Calculated properties

* amorphous InGaZnO4 of low density (5.24 g/cm³), O atom (bonded to 2 In and 1 Ga at 1.84 to 2.14 Å), defect-free, quenched sample 7: LAK on r2SCAN geometries (remark: such values missed their lab check; a learned potential made the glass) ¹⁷O quadrupole coupling constant (C_Q) 4.65 MHz